Calculated properties

HISS+SOC predicts that a (001) slab of Sr2Pb (space group Pnma, No. 62) (5.0 Å film) (remark: doubtful: the gap is so narrow that the bands may be crossed or inverted) has a calculated band gap of 0.1 eV.
HSE12s gives a film, in (001) orientation, of Ca2ScO3 (about 10 Å thick ({110} on the underlying cubic axes), with Mg for the outermost Ca) a calculated band gap of 0.0 eV.
LDA gives PtZn4Co4 (space group Cm) a calculated band gap of 0.0 eV.
LDA predicts that Zr2TeSe3 (space group Pmn21, No. 31) has a calculated band gap of 0.0 eV.
MS1 predicts that a (001) slab of La5Ir2 (space group C2/c, No. 15) (10.9 Å film) has a calculated band gap of 0.0 eV.
HSE06 gives a (001) slab of Nb2VAu2 (space group I4/mmm, No. 139) (15.2 Å film) a calculated band gap of 0.0 eV.
PBEsol predicts that Ta4Nb2MoWCo4 (space group Amm2, No. 38) has a calculated band gap of 0.0 eV.
MVS gives a (001) slab of BaPtIn2 (space group Cmcm, No. 63) (12.0 Å film) a calculated band gap of 0.0 eV.
HISS gives a (010) slab of K2SrCd2O4 (space group C2/m, No. 12) (5.6 Å film) a calculated band gap of 3.3 eV.
BEEF-vdW predicts that Fe4Pd3Ni (space group I4/mmm, No. 139) has a calculated band gap of 0.0 eV.
HSE06 predicts that a (11-20) slab of Y3PdAg2 (space group P-3m1, No. 164) (5.0 Å film) has a calculated band gap of 0.0 eV.
HSE06 predicts that a (100) slab of CaMnIrGe2 (space group I-4m2, No. 119) (4.0 Å film) has a calculated band gap of 0.0 eV.
HSE06 gives U3Pd2PtIn3 (space group P-6, No. 174) a calculated band gap of 0.0 eV.
HSE06 predicts that a (010) slab of Hf5ZrRu6 (space group Cmmm, No. 65) (20.5 Å film) has a calculated band gap of 0.0 eV.
HISS gives a (100) slab of Sr2CdSb2 (space group Cmc21, No. 36) (4.7 Å film) a calculated band gap of 1.1 eV.
PBEsol predicts that a (10-10) slab of CaNi2Ga (space group P63/mmc, No. 194) (10.6 Å film) has a calculated band gap of 0.0 eV.
HSE06 gives a (100) slab of Fr2NbSeBr5 (space group I4mm, No. 107) (11.3 Å film) a calculated band gap of 2.4 eV.
HSE06 gives a (11-20) slab of Mg2InN (space group P63/mmc, No. 194) (4.8 Å film) a calculated band gap of 0.0 eV.
sX-LDA gives a free-standing 2D crystal of Mo2Te2SeS a calculated band gap of 1.5 eV.
HSE06 predicts that CeZn2Al2 (space group I4/mmm, No. 139) has a calculated band gap of 0.0 eV.
HSE06 gives a (100) slab of HfO2 (space group Pbcn, No. 60) (9.8 Å film) a calculated band gap of 5.5 eV. Experimentally, HfO2 (phase not stated) has a band gap of 6.0 eV (gate oxide).
LDA gives a sheet of PdV2S2Se4 (space group C2/m) (2 layers) a calculated band gap of 0.0 eV.
PBEsol gives Li8SrCaBi4 (space group P2/m) a calculated band gap of 0.4 eV.
HISS predicts that a film, in (001) orientation, of RhAsTe (about 12 Å thick, with Bi for the outermost As) has a calculated band gap of 0.6 eV.